Simulation summary

Y4C3 (No. 220) / HSE06 with spin-orbit coupling where it matters, over all directions / CBM effective mass 0.33 m_0
Y5SiS4 (No. 87), spin-orbit: if heavy / phonons alone in r2SCAN, at 300 K / resistivity due to phonon scattering at 300 K, calculated with the r2SCAN functional and any correction for spin-orbit interaction 20.01 μΩ·cm / electron λ_mfp (300 K, r2SCAN, any SOC correction applied) 8.1 nm